DFT results

r2SCAN run on Mg₆NiAg₂ in P6̄2m finished: EFG tensor eigenvalue Vzz for Ni = 1.16 ×10²¹ V/m², EFG asymmetry parameter η at the Ni site = 0.00, magnitude of CQ(Ni) = 4.56 MHz, maximum nickel nuclear quadrupole resonance (NQR) frequency = 2.28 MHz, EFG tensor eigenvalue Vzz for Ag = 0.59 ×10²¹ V/m², EFG asymmetry parameter η at the Ag site = 0.00